First-principles data

SCAN predicts that HfMoCN (R3m) (remark: doubtful: it includes the strain energy of another functional's geometry) has an E_form of -0.86 eV atom⁻¹.
r²SCAN predicts that Li2Pb5 (P4/mbm) (remark: doubtful: the k-mesh, or the interpolation on it, may be too coarse) has a density of electronic states g(E) within roughly 0.4 eV on either side of the Fermi level of 0.383 states/eV per atom.
GGA-PBEsol gives Co2NiSi6 (Immm) (+1.5% uniaxial strain along [001]) a longest Ni bond length in the first coordination shell of 2.342 Å and a mean strain normal to the load axis of -0.429 %.
GGA-PBE gives TaNbSiGe (Pmm2) (at 6 GPa) a calculated band-gap energy of 0.00 eV.